Crystal  Space group  Case  Method  Remark  Highest-frequency Γ mode without LO–TO splitting [cm^-1]
zirconium molybdenum sulfide ZrMoS4  Pm  +3% biaxial (001) strain at constant perpendicular cell length  rVV10  without LO-TO splitting  356
gold tin bismuth antimonide Au3Sn6BiSb2  C2/m  [001] axis strained uniaxially by -1.5%  DFT-PBEsol  without LO-TO splitting  133
BaAlZn2  Fm-3m  -  MACE-MPA-0 (machine-learned potential)  without LO-TO splitting  144
InAl3As2P2  P3m1  -  DFT (r2SCAN)  without LO-TO splitting  450